| Crystal | Case | Method | Remark | Nuclear quadrupole interaction constant C_Q(¹¹⁵In) [MHz] |
|---|---|---|---|---|
| amorphous InGaZnO4 generated with a cooling rate of 270 K/ps | In atom (bonded to 6 O; 2.46 Å from the defect) at interstitial H (charge +1; as a hydroxyl; nearest metals Ga at 2.3 Å, In at 2.5 Å, Ga at 2.5 Å, Zn at 2.6 Å and Ga at 2.7 Å) | LAK on r²SCAN geometries | such values missed their lab check, which had only other elements; a learned potential made the glass | -71 |